Simulation summary

DFT (r2SCAN) predicts that TaVIr$_2$ in P4/mmm, #123 ((3+3) SL) has a volume of 15 Å³/atom. DFT (r2SCAN) gives HfFeIrGa in F$\bar{4}$3m, #216 a volume of 14 Å³/atom.